Formula	Symmetry	System	Functional	Remark	Formation energy [eV/atom]	experiment
alpha′-Ag3In	Pm-3m, cubic	-	GGA-PBEsol	-	-0.1	-
Cu1 O2 Sn1	P4mm, tetragonal	-	PBE+D3(BJ)	-	-0.8	-
Nb1 S2 Se2 W1	Cm, monoclinic	-	DFT-LDA	doubtful: it includes the strain energy of another functional's geometry	-0.9	-
Ag1 Br2 Cu1	R3m, rhombohedral	-	PET-OMat-S (machine-learned potential)	-	-0.4	-
SnGeSe4	C2/m	-	PET-OMAD-S+D3(BJ) (machine-learned potential)	-	-0.3	-
Nb1 Sc1 Se2 Te2	Pmn21, orthorhombic	2D sheet, 1 layer	optB88-vdW	-	-0.8	-
Al2 C1 S1	R3m, rhombohedral	-	GGA-PBE	-	-0.5	-
ordered W0.5Mo0.5Te2	Pmmn, orthorhombic	-	rev-vdW-DF2	-	-0.1	-
ordered Na0.5Li0.5Ta0.5Nb0.5O3	R3, rhombohedral	-	GGA-PBE	-	-2.6	-
O4 Ru1 Ti1	I41md, tetragonal	-	MACE-MPA-0 (machine-learned potential)	-	-2.1	-
Cu1 I1 Lu1 N1	P3m1, trigonal	-	PET-OMAD-S (machine-learned potential)	-	-0.8	-
ordered Sn0.5Si0.5O2	P-421m, tetragonal	-	SevenNet-0 (machine-learned potential)	-	-2.1	-
InAlS3	R3c	-	GGA-PBEsol	-	-0.8	-
rubidium hexaiodostannate(IV)	Fm-3m, cubic	-	PBEsol+D3(BJ)	-	-1.6	-
Ni1 Si1 V1	F-43m, cubic	-	optB88-vdW	doubtful: it includes the strain energy of another functional's geometry	-0.3	-
Cu1 In3 Y4	Im-3m, cubic	-	TPSS	doubtful: it includes the strain energy of another functional's geometry	-0.4	-
Co1 Cu1 Ga3	P3m1, trigonal	-	GGA-PBE	-	-0.2	-
As2 Ga3 Sb1	Imm2, orthorhombic	-	PBE+D3(BJ)	doubtful: it includes the strain energy of another functional's geometry	-0.2	-
Pb2 W1	P6222, hexagonal	-	PET-MAD-S 1.6 (machine-learned potential)	-	1.1	-
ordered Mo0.5W0.5Si2	Cmmm, orthorhombic	-	r²SCAN	doubtful: it includes the strain energy of another functional's geometry	-0.4	-
Ba2 Nb1 O6 Ti1	P4/mmm, tetragonal	-	MACE-MPA-0 (machine-learned potential)	-	-3.1	-
ordered Zr0.5Ti0.5O2	P21, monoclinic	-	vdW-DF-cx	doubtful: it includes the strain energy of another functional's geometry	-3.5	ZrTiO4 (Pbcn): formation enthalpy -2024.1 kJ/mol (298 K)
Fe1 Ga1 Mn1 Pt1	F-43m, cubic	-	GGA-PBE	-	-0.2	-
Ag2PdSn	Pmmn	-	PET-OMAD-S (machine-learned potential)	-	-0.2	-
Bi1 Sb1 Te3	R3m, rhombohedral	2D sheet, 1 layer	PBEsol+D3(BJ)	doubtful: it includes the strain energy of another functional's geometry	0.0	-
vacancy-ordered double perovskite rubidium hexabromostannate(IV)	Fm-3m, cubic	-	SevenNet-l3i5 (machine-learned potential)	-	-1.3	-
Pb4S3Se	Pmmm	-	WC	doubtful: it includes the strain energy of another functional's geometry	-0.5	-
HgPBr	Cm	-	DFT-LDA	doubtful: it includes the strain energy of another functional's geometry	-0.1	-
As1 Ga6 Sb5	Cm, monoclinic	-	GGA-PBEsol	doubtful: it includes the strain energy of another functional's geometry	-0.1	-
strontium pernitride	I4/mmm, tetragonal	-	PET-OMAD-S (machine-learned potential)	-	-0.7	-
Ag1 K2 Sb1	Cmcm, orthorhombic	-	GGA-PBEsol	doubtful: it includes the strain energy of another functional's geometry	-0.4	-
ordered SnS0.25Se1.75	C2, monoclinic	-	GGA-PBE	-	-0.3	-